First-principles data

Calculations on Nb at an interstitial site (Nbᵢ) in hexagonal Ta₅N₆ in P6₃/mcm, #193 with RPBE on r2SCAN geometries (remark: not checked against measurements) yield a heat of solution of Nb from bulk niobium of 1.67 eV. Calculations on Mo in place of one Sc atom 4.8 Å below the Sc-terminated ScSi(010) surface (axes c < a < b) with rev-vdW-DF2 (remark: run without spin, though it may be magnetic) yield a nearest-neighbor Mo–Sc distance of 3.22 angstrom. Calculations on substitutional V on the Pd site at the 1/2⟨110⟩ edge dislocation in cubic Pd (palladium) in Fm-3m, #225 (Burgers vector b = 1/2⟨110⟩, ξ = ⟨112⟩, glide on (111), linear defect density of 1 per 9.5 Å) with RPBE on PBEsol geometries (remark: the same calculation in r2SCAN missed its lab check in other metals) yield a binding energy to the dislocation (positive = attractive) of 0.10 eV. Calculations on a shorted capacitor of polar (Pca21) Hf0.5Zr0.5O2 (001) between N-ended TiN(111) electrodes (8 cation planes thick, ordered alloy, rock-salt TiN strained to fit the film, abrupt single-domain model, polarization counted from cubic fluorite, with 1 O removed for each outermost cation at its top interface, polarized toward the top interface) with PBEsol on r2SCAN+rVV10 geometries (remark: the same calculation in HSE06 missed its lab check; an electrode reconstructed) yield a φBn at the interface where P points from the electrode into the film of 1.28 eV, an electron Schottky barrier height with polarization pointing toward the interface of 0.50 eV, a hole Schottky barrier height with polarization pointing away from the interface of 2.71 eV and a hole barrier Φh at the interface with positive bound polarization charge of 3.50 eV. Calculations on FE PbZr₀.₅Ti₀.₅O₃ (tetragonal, P4mm, (001) orientation) contacted on both sides by TiC(001) electrodes shorted together (17 cation planes thick, ending in PbO, ordered alloy, rock-salt TiC strained to fit the film, abrupt single-domain model, planes counted from the interface that the polarization points away from) with r2SCAN+rVV10 (remark: not checked against measurements; the electrode is strained by up to 7.7%) yield a mean QTAIM charge of the cations in cation plane 7 of 1.40 e, a mean QTAIM charge of the cations in cation plane 8 of 2.46 e, a mean QTAIM charge of the cations in cation plane 9 of 1.40 e, a mean QTAIM charge of the cations in cation plane 10 of 2.46 e, a mean QTAIM charge of the cations in cation plane 11 of 1.40 e and a mean QTAIM charge of the cations in cation plane 12 of 2.46 e. Calculations on Co on the In site (Co(In)) in tetragonal InAlP₂ in P-4m2, #115 with r2SCAN with HSE06 band edges (remark: such peaks were too low in GaN; this method missed its lab check on levels) yield a peak photon energy emitted if electron capture by the 0 charge state is radiative of 1.48 eV. With PBE0-D3(BJ)/SMD//B3LYP-D4, we obtain for H₂SO₅-induced Ge–Ge bond oxidation in a Ge(GeH₃)(OH)₂-GeH₃ cluster modeling elemental Ge under aqueous conditions (multi-step oxidation pathway, 3 extra explicit waters, 1 mol L⁻¹ pre-associated etchant) (remark: this method missed its lab check) a ΔG(separated reactants → reactant complex) at 25 °C of -5.1 kJ mol⁻¹, a ΔG of the adduct intermediate with respect to the separate reactants at 25 °C of 22.0 kJ mol⁻¹, a Gibbs energy of the second transition state relative to the separated reactants (2 Ge-O bonds form, Ge-Ge breaks, O-O breaks and 2 H transfers, 25 °C) of 83.3 kJ/mol and a G(product complex) − G(separated reactants) at 25 °C of -382.3 kJ mol⁻¹. With r2SCAN+rVV10, we obtain for Ir on the Mg site (Ir(Mg)) in cubic Mg₃CdTe₄ in P-43m, #215 (ordered alloy) (remark: this charge state isn't settled) a Bader charge of the Ir atom in charge state +1 of -0.13 e. Calculations on Zr on the Si site (Zr(Si)) in orthorhombic RhSi (rhodium silicide) in Pnma, #62 with r²SCAN yield a q_Bader(Zr) of 1.72 e, a magnetic moment on the Zr atom of 0 Bohr magnetons, a defect relaxation volume of 11.1 Å3, a d_min(Zr-Rh) of 2.54 angstrom and a d_min(Zr-Si) of 2.83 angstrom. Calculations on tantalum-doped Zn₂SnO₄ (P₄₁₂₂) (Ta on 6.25% of Sn sites, 7.7 × 10²⁰ Ta atoms per cm³) (neutral dopants in a periodic supercell, undoped r2SCAN lattice parameters, without SOC) with LAK on r2SCAN geometries (remark: not checked against measurements) yield a Fermi velocity relative to that of the undoped band, corrected for supercell zone folding of 0.98, a band-unfolding weight on the Fermi surface of 98 %, a projection of the band onto Ta atoms at the Fermi surface of 0.6 % and a pre-doping band weight on the replaced atom at EF of 1.4 %. With r²SCAN, we obtain for Sn on Ru's site in amorphous Ru80P20 (mean over sites) (remark: not checked against measurements; a learned potential made the glass) a substitutional defect formation energy (bulk Sn and bulk Ru reservoirs) of 0.00 eV. Calculations on a surface Si atom (bonded to 3 N, and to C of the adsorbate; 0.5 Å above the adsorbate-free surface's top heavy atom) beside reacted ZnEt2 (split into C2H5Zn (on N) and C2H5 (on Si)) on bare (10-10) face of beta-Si₃N₄ (surface coverage 0.76 nm⁻²) with HSE06 ΔSCF on r2SCAN+rVV10 geometries (remark: its lab check passed, but had no case like this; other products may be lower) yield a binding energy Eb of the silicon 2p3/2 level with respect to the vacuum level of the surface without adsorbates (calibrated to one measured line) of 107.22 eV and a silicon 2p3/2 core-electron binding energy shift (ΔCEBE) from the same level in the substrate of -0.21 eV. Calculations on Si at an interstitial site (Siᵢ) in cubic boron phosphide (net charge +2 e) with r2SCAN + T-matrix (remark: not checked against measurements) yield a minimum resonant phonon-scattering frequency, sharp or broad, from the phase shifts δ(ω) of 6.1 THz. With r²SCAN, we obtain for the recoil ejection of O from the surface of Si₀.₅Ge₀.₅(100) (2×1), H-capped on every dimer atom, with 3.3 nm⁻² of extra O added (O atom 1.36 Å below the topmost atom, with 2 O-Si bonds to the surface, recoil along the outward surface normal, 1.22 nm² cell, 0 K) (remark: Bader's method divides the host's own bonds unreliably) an average Bader charge on the bonded Si neighbours prior to recoil of 2.48 e. Calculations on the ionization equilibrium [Ru(C₂H₄NO₂)₂(H₂O)₂]⁺ ⇌ H⁺ + [Ru(C₂H₄NO₂)₂(OH)(H₂O)] in aqueous media (ligand, in any protonation state: glycinate) with PBE0-D3(BJ)/SMD//B3LYP-D4 with no outer waters and a literature proton hydration energy (remark: the same calculation in ωB97M-V/SMD missed its lab check; the method's mean absolute error on like measurements is 4.1 log units) yield a pK_a at 25 °C of 4.5. With r²SCAN, we obtain for InP (space group F-43m) doped with 6.1×10²⁰ cm⁻³ Y occupying 3.12% of the In sublattice (ordered neutral dopants, r2SCAN+rVV10 lattice parameters of the pristine host, spin-orbit coupling neglected) (remark: not checked against measurements) a v_doped/v_undoped (conduction band velocity, supercell folding corrected, at the filling level for one electron per dopant) of 0.93, a spectral weight retained by the unfolded CB at the energy that one electron per dopant would fill it to of 91 %, a fraction of conduction-band weight on yttrium at the level one electron per dopant would fill to of 2.8 % and a projected weight of the undoped conduction band on the atom to be replaced, at the level one electron per dopant would reach of 1.9 %. With r²SCAN, we obtain for He trapped at a vacancy of Si in CoSi in P213 (He next to 7 Co and 6 Si) (remark: rough, from a coarse k-mesh) a defect relaxation volume of 1.8 Å3. Calculations on the reaction BH₃* + Cl* → BH₂* + HCl* on Ru(0001) precovered with 5.9 Cl per nm² (lateral cell area: 1.02 nm²) with optB88-vdW//rev-vdW-DF2 (remark: the same calculation in rev-vdW-DF2 missed its lab check on clean surfaces' barriers) yield an E_act vs. separately adsorbed reactants of 1.81 eV and a reverse barrier height, Eb,rev, from products at infinite separation on the surface of 1.10 eV. With ωB97M-V/C-PCM//B3LYP-D4, we obtain for acidic hydrolytic scission of Ge-H in the SiGe cluster model Ge(SiH₃)₃-H by H₃O⁺ in water (reactants plus 3 explicit H2O, etchant conc. 1 M, direct non-adduct route) (remark: this method missed its lab check; ωB97M-V's barriers for Ge and SiGe are far above those from measured etch rates) an effective activation Gibbs energy at 25 °C (maximum rise above the lowest preceding minimum, reactants included) of 152.8 kJ mol⁻¹ and a log10(k_Eyring/s⁻¹) per bond at 25 °C with 1 mol/L etchant of -14.0. Calculations on one N2 molecule in amorphous Nb2O5 (at one cell's bottleneck, in a ring of 5 Nb and 5 O atoms, centred 1.98 Å from the nearest atom of the undisturbed glass, closest contact N to O 2.29 Å) with transition-state theory on r2SCAN+rVV10 (remark: not checked against measurements; a learned potential made the glass; bonds of the glass change; uncertain by an order of magnitude or more; a real film may be far more permeable) yield a log₁₀[P/(mol m⁻¹ s⁻¹ Pa⁻¹)] (that cell, dilute gas, 25 °C) of -60.7, a log₁₀[P/(mol m⁻¹ s⁻¹ Pa⁻¹)] (that cell, dilute gas, 200 °C) of -44.1 and a log₁₀[P/(mol m⁻¹ s⁻¹ Pa⁻¹)] (that cell, dilute gas, 400 °C) of -35.6. Calculations on CH₃C(CH)NC(CH₂)NC(CH₂)CH₂* → CH₃C(C)NC(CH₂)NC(CH₂)CH₂* + H* on Al/Cu-terminated η2-CuAl(001) (axes b < c < a) with optB88-vdW//rev-vdW-DF2 (remark: not checked against measurements) yield a reaction energy for separately adsorbed reactants and products of 0.51 eV. Calculations on the gas-phase conversion of WO(OH)₂F₂ to WO(OH)₃F via protonolysis by H₂O with release of HF with PBE0-D3(BJ)//ωB97X-D3(BJ) (remark: the same calculation in ωB97M-V missed its lab check on transition metals' reaction enthalpies) yield an enthalpy change of the reaction at 298 K of 26.6 kJ mol⁻¹. Calculations on Ni(CO)₄_ad → Ni(CO)₃_ad + CO_ad on I-precovered NiSi₂(111) (Si-term., 5.2 I_ad/nm²) (lateral cell area: 1.15 nm²) with r2SCAN+rVV10//rev-vdW-DF2 (remark: the same calculation in rev-vdW-DF2 missed its lab check on clean surfaces' barriers; only an estimate, as no saddle converged) yield an Ea from the adsorbed reactant of 0.67 eV and an apparent activation barrier, referenced to the gas-phase reactant of 0.23 eV. Calculations on an O atom (bonded to 3 Ga; 3.81 Å from the defect) at an O vacancy (charge +2; the missing O was bonded to 3 Ga; nearest metals Ga at 2.3 Å, Ga at 2.3 Å, Ga at 2.9 Å, Ga at 3.0 Å and Zn at 3.3 Å) in amorphous ternary oxide containing gallium and zinc in a mole ratio of 5 to 1 with r²SCAN (remark: such values missed their lab check; a learned potential made the glass; includes a lasting rearrangement of the glass) yield a ¹⁷O C_Q of 6.84 MHz and a ηQ of 0.19. Calculations on Li on Zn's site next to Li on Zn's site in zinc-blende ZnSe in F-43m (charge 0, atom: Li with 4 Se at 2.37 to 2.52 Å, part of the defect) with HSE06 ΔSCF on r2SCAN geometries (remark: such values missed their lab check, which had only other elements) yield a Li 1s core-level shift with respect to Li_Zn in the -1 charge state of 0.77 eV. With ωB97X-D3(BJ), we obtain for the bimolecular oxidative-addition reaction between MoCl₄(g) and H₂S(g) producing MoH(SH)Cl₄(g) (remark: a species has a lower, rearranged form; the bond is only partly broken in the product) a S(products) − S(reactants) at 298 K and 1 bar of -151.6 J/(mol K) and a zero-point energy difference (products minus reactants) of 9.4 kJ mol⁻¹. Calculations on the CHC(O)CHCO* + O* → CC(O)CHCO* + OH* step on the (100) surface of Rh with optB88-vdW//rev-vdW-DF2 (remark: the same calculation in rev-vdW-DF2 missed its lab check) yield an E_act vs. separately adsorbed reactants of 1.01 eV. With HSE06 on r2SCAN geometries, we obtain for 4H-SiC (P63mc) with Te on 1.56% of the C sites (7.6×10²⁰ cm⁻³) (periodic array of neutral dopants, site beside 4 Si (hexagonal), at the undoped r2SCAN lattice, site symmetry m, no spin-orbit coupling) (remark: not checked against measurements) a computed undoped host band gap of 3.136 eV. With PBEsol (partly with r2SCAN force constants) + T-matrix and Boltzmann transport, we obtain for Cr on the Ga site (Cr(Ga)) in alpha-gallia in R-3c, #167 (neutral defect with 3 unpaired electrons, concentration 1 × 10²⁰ cm⁻³) (remark: the same calculation in r2SCAN missed its lab check; leaves out scattering by the defect's spin or reorientation) a mean defect-induced phonon scattering rate at 1.5 THz of 0.17 ns⁻¹, a mean defect-induced phonon scattering rate at 2 THz of 0.54 ns⁻¹, a mean defect-induced phonon scattering rate at 3 THz of 3.1 ns⁻¹, a mean defect-induced phonon scattering rate at 4 THz of 14 ns⁻¹, a mean defect-induced phonon scattering rate at 6 THz of 31 ns⁻¹ and a mean defect-induced phonon scattering rate at 8 THz of 29 ns⁻¹. Calculations on the reaction HI* → H* + I* on Ir(111) precovered with 1.9 hfac per nm² (1.61 nm² cell, hfac: hexafluoroacetylacetonate) with RPBE//rev-vdW-DF2 (remark: the saddle is mainly another motion than the bond's breaking) yield an Ea from the adsorbed reactant of 0.12 eV and a reverse barrier height, Eb,rev, from products at infinite separation on the surface of 1.48 eV. Calculations on a recoiling O atom in HfO2 (monoclinic baddeleyite structure, axes a < b < c, β = 99°, bonded to 3 Hf, 192-atom cell at 0 K, kicked along [-0.48 0.21 1], 46° from pointing at a bonded neighbour, on a line that passes 1.1 Å from the O atom 2.5 Å ahead, one trajectory after a recoil of 88.7 eV) with r2SCAN molecular dynamics (remark: the pseudopotentials are a few % off in the closest collision) yield a time to peak potential energy of 10.3 fs, a distance of the primary knock-on atom (PKA) from its initial position when the potential energy is highest of 2.95 angstrom, a minimum Hf–Hf pair separation r_min attained in the simulation box of 2.60 angstrom, a shortest Hf-O interatomic distance in the supercell during the trajectory of 1.09 angstrom and a minimum O–O pair separation r_min attained in the simulation box of 0.98 angstrom. With HSE06 on r2SCAN+rVV10 geometries, we obtain for Li/Ti co-substituted AlN in the layered hexagonal phase, kept flat, with cation-site fractions of 8.33% and 16.7%, respectively (stress-free, Al₃₆Ti₈Li₄N₄₈ SQS supercell, one configuration) (remark: this method missed its lab check) a computed energy gap (counting any defect levels) of 2.0 eV.